compound; case; theory; remark; average ICOHP of the Cl-Si bonds for added Cl coordinated to 1 Si [eV]; mean Cl-Si bond order (ICOBI) for added Cl bonded to 1 Si
3.7 HCl nm⁻² on initially bare 4H-SiC(112̄0); 1.07 nm² cell; r²SCAN+rVV10; from a provisional projection; -7.27; 0.85